La$_3$GaN (Pm$\bar{3}$m); r2SCAN+rVV10; states at the Fermi level: 0.44 per eV per atom
BaSr2Y2Cu2PtO10 (Cm); r2SCAN+U; sizes of spin moments (with spin-orbit coupling, Cu): 0.64 μB